With r2SCAN + spin-orbit coupling, we obtain for hole transport in zinc-blende indium arsenide (remark: The undoped crystal's own electrons and holes change the coefficient by 10 μV/K or more up to 10¹⁹ per cm³ at 300 K, up to 10¹⁹ at 600 K and up to 10²⁰ at 900 K, and the second set's often at heavier doping and lower temperature too. Those values, of which some even have their sign reversed, hang on the gap, and on giving electrons and holes the same relaxation time. r2SCAN usually makes a gap too narrow. HSE06 gives these bands a gap of 0.32 eV) a peak thermoelectric power factor per relaxation time at 300 K for a thermopower magnitude of 100 μV/K or more of 5.5 ×10¹⁰ W/(m K² s) and a peak thermoelectric power factor per relaxation time at 600 K for a thermopower magnitude of 100 μV/K or more of 27 ×10¹⁰ W/(m K² s).

Calculations on Ga4Sb3As (space group P-43m) (at 300 K) with r2SCAN+rVV10 yield a cutoff frequency for 50% of the phonon heat transport of 41 cm⁻¹ and a cutoff frequency for 90% of the phonon heat transport of 90 cm⁻¹.